First-principles data

1. hexagonal VAlLa3Se7 (P63): r2SCAN+rVV10 high-frequency edge of the phonon DOS 398 cm⁻¹, frequency of the highest longitudinal optical (LO) mode at the Γ point 393 cm⁻¹, DOS-weighted average phonon frequency ωav 151 cm⁻¹, first-moment Debye temperature 289 K, largest gap in the vibrational density of states (VDOS) 118 cm⁻¹, vibrational zero-point energy 28.0 meV atom⁻¹
2. monoclinic Ga2Cs2As2O (C2/m): r2SCAN+rVV10 high-frequency edge of the phonon DOS 725 cm⁻¹, frequency of the highest longitudinal optical (LO) mode at the Γ point 725 cm⁻¹, DOS-weighted average phonon frequency ωav 161 cm⁻¹, first-moment Debye temperature 310 K, largest gap in the vibrational density of states (VDOS) 360 cm⁻¹, vibrational zero-point energy 30.0 meV atom⁻¹
3. orthorhombic BeZnTe2 (Pmc21): r2SCAN+rVV10 high-frequency edge of the phonon DOS 485 cm⁻¹, frequency of the highest longitudinal optical (LO) mode at the Γ point 485 cm⁻¹, DOS-weighted average phonon frequency ωav 201 cm⁻¹, first-moment Debye temperature 386 K, largest gap in the vibrational density of states (VDOS) 193 cm⁻¹, vibrational zero-point energy 37.4 meV atom⁻¹
4. LaIrF7 (P21/c): DFT (r2SCAN) high-frequency edge of the phonon DOS 654 cm⁻¹, DOS-weighted average phonon frequency ωav 268 cm⁻¹, first-moment Debye temperature 514 K, largest gap in the vibrational density of states (VDOS) 87 cm⁻¹, vibrational zero-point energy 49.8 meV atom⁻¹, constant-volume specific heat (Cv, 298 K) 0.408 J/g·K
5. MnSc2S4 (C2/m): DFT (r2SCAN) high-frequency edge of the phonon DOS 397 cm⁻¹, frequency of the highest longitudinal optical (LO) mode at the Γ point 396 cm⁻¹, DOS-weighted average phonon frequency ωav 217 cm⁻¹, first-moment Debye temperature 416 K, largest gap in the vibrational density of states (VDOS) 0 cm⁻¹, vibrational zero-point energy 40.3 meV atom⁻¹
6. tetragonal InPt2Ti2Sb (I-42d): DFT (r2SCAN) high-frequency edge of the phonon DOS 266 cm⁻¹, DOS-weighted average phonon frequency ωav 166 cm⁻¹, first-moment Debye temperature 319 K, largest gap in the vibrational density of states (VDOS) 23 cm⁻¹, vibrational zero-point energy 30.9 meV atom⁻¹, constant-volume specific heat (Cv, 298 K) 0.195 J/g·K
7. trigonal Mg2CaP2 (P-3m1): DFT (r2SCAN) high-frequency edge of the phonon DOS 401 cm⁻¹, frequency of the highest longitudinal optical (LO) mode at the Γ point 401 cm⁻¹, DOS-weighted average phonon frequency ωav 235 cm⁻¹, first-moment Debye temperature 450 K, largest gap in the vibrational density of states (VDOS) 0 cm⁻¹, vibrational zero-point energy 43.6 meV atom⁻¹
8. monoclinic MnMgSi2O6 (C2/c): r2SCAN+U high-frequency edge of the phonon DOS 1140 cm⁻¹, frequency of the highest longitudinal optical (LO) mode at the Γ point 1123 cm⁻¹, DOS-weighted average phonon frequency ωav 472 cm⁻¹, first-moment Debye temperature 905 K, largest gap in the vibrational density of states (VDOS) 128 cm⁻¹, vibrational zero-point energy 87.7 meV atom⁻¹
9. InAlF6 (R-3): DFT (r2SCAN) high-frequency edge of the phonon DOS 725 cm⁻¹, frequency of the highest longitudinal optical (LO) mode at the Γ point 725 cm⁻¹, DOS-weighted average phonon frequency ωav 326 cm⁻¹, first-moment Debye temperature 626 K, largest gap in the vibrational density of states (VDOS) 53 cm⁻¹, vibrational zero-point energy 60.7 meV atom⁻¹
10. cubic In6PtSi2O9 (Fm-3m): DFT (r2SCAN) high-frequency edge of the phonon DOS 940 cm⁻¹, frequency of the highest longitudinal optical (LO) mode at the Γ point 902 cm⁻¹, DOS-weighted average phonon frequency ωav 338 cm⁻¹, first-moment Debye temperature 649 K, largest gap in the vibrational density of states (VDOS) 272 cm⁻¹, vibrational zero-point energy 62.9 meV atom⁻¹
11. monoclinic ordered Sr0.75Ca0.25SnO3 (Pm): DFT (r2SCAN) high-frequency edge of the phonon DOS 746 cm⁻¹, frequency of the highest longitudinal optical (LO) mode at the Γ point 745 cm⁻¹, DOS-weighted average phonon frequency ωav 317 cm⁻¹, first-moment Debye temperature 609 K, largest gap in the vibrational density of states (VDOS) 44 cm⁻¹, vibrational zero-point energy 59.0 meV atom⁻¹
12. monoclinic Sc2GeO5 (C2/c): DFT (r2SCAN) high-frequency edge of the phonon DOS 870 cm⁻¹, frequency of the highest longitudinal optical (LO) mode at the Γ point 870 cm⁻¹, DOS-weighted average phonon frequency ωav 397 cm⁻¹, first-moment Debye temperature 762 K, largest gap in the vibrational density of states (VDOS) 0 cm⁻¹, vibrational zero-point energy 73.9 meV atom⁻¹
13. trigonal TlSbAs2O8 (P-3): DFT (r2SCAN) high-frequency edge of the phonon DOS 969 cm⁻¹, frequency of the highest longitudinal optical (LO) mode at the Γ point 967 cm⁻¹
14. tetragonal tungsten bronze Nb5Ba3O15: DFT (r2SCAN) (remark: has imaginary modes; may be too low, without LO-TO splitting) high-frequency edge of the phonon DOS 864 cm⁻¹
15. alpha-SmB3O6: DFT (r2SCAN) high-frequency edge of the phonon DOS 1577 cm⁻¹, frequency of the highest longitudinal optical (LO) mode at the Γ point 1577 cm⁻¹, DOS-weighted average phonon frequency ωav 606 cm⁻¹, first-moment Debye temperature 1162 K, largest gap in the vibrational density of states (VDOS) 38 cm⁻¹, vibrational zero-point energy 112.6 meV atom⁻¹
16. orthorhombic Ga2Ba3N4 (Pnna): DFT (r2SCAN) high-frequency edge of the phonon DOS 611 cm⁻¹, frequency of the highest longitudinal optical (LO) mode at the Γ point 611 cm⁻¹, DOS-weighted average phonon frequency ωav 257 cm⁻¹, first-moment Debye temperature 494 K, largest gap in the vibrational density of states (VDOS) 33 cm⁻¹, vibrational zero-point energy 47.8 meV atom⁻¹